Calculated properties

## La2MoO5 (P4/m)
r2SCAN+U results
bulk elastic modulus: 130 GPa

## tungsten sulfoselenide (WSeS) (P3̄m1)
vdW-DF3-opt2 results
net spin moment: 0.00 Bohr magnetons per atom

## Zr2Ti2C3 (C2/m), (001) surface
DFT-r2SCAN results
surface energy σ: 2.15 J/m²

## InCo₂Y (Pmma)
r2SCAN+DMFT at 600 K with a fixed double counting, paramagnetic results
Eg (DMFT, paramagnetic): 0.0 eV
instantaneous on-site magnetic moment m_inst (DMFT): 1.537 μ_B
long-time local moment from DMFT: 0.64 μ_B